Calculated properties

Zr<sub>2</sub>Ir<sub>3</sub>Al<sub>2</sub> (R-3m, #166) | DFT (PBEsol) | density of states within about 0.2 eV of the Fermi level 0.263 states/eV per atom | shear modulus (Hill average) 52.53 GPa | Young's modulus (Hill average) 143.9 GPa | elastic constant C11 284.0 GPa | elastic constant C12 151.4 GPa | elastic constant C13 129.7 GPa
iron disilicide (FeSi<sub>2</sub>) (Fm-3m, #225), +3.6% (001) biaxial strain, out-of-plane dimension fixed | r2SCAN meta-GGA | density of states within about 0.2 eV of the Fermi level 0.901 states/eV per atom | mean Fermi velocity 4.015 10⁵ m/s | energy relative to the unstrained cell 37.00 meV/atom | mean in-plane stress, positive in tension 11.98 GPa
Ti<sub>4</sub>RhAg (P4/mmm, #123) | HSE06 hybrid DFT | density of states within about 0.2 eV of the Fermi level 0.425 states/eV per atom
ordered Ge<sub>0.3</sub>Si<sub>0.7</sub> (R3m, #160) | DFT (PBEsol) | bulk modulus 86 GPa
Y<sub>2</sub>In<sub>2</sub>Se<sub>5</sub>S (Cm, #8) | r2SCAN+D3(BJ)-ATM | volume 28 Å³/atom
hafnium(IV) selenide (HfSe<sub>2</sub>) (R-3m, #166), external pressure of 1 GPa | r2SCAN+D3(BJ) | change in volume -3.024 %
MgScGa (P6<sub>3</sub>/mmc, #194) | DFT (PBEsol) (remark: without LO-TO splitting) | highest zone-center phonon 340 cm-1
NbWMoSi<sub>6</sub> (Fmm2, #42) | PET-MAD-S 1.6 (machine-learned potential) | shear modulus (Hill average) 158.5 GPa | Young's modulus (Hill average) 367.8 GPa | Poisson's ratio (Hill average) 0.160 | longitudinal speed of sound in a polycrystal 7.324 km/s | transverse speed of sound in a polycrystal 4.659 km/s | elastic Debye temperature 637.8 K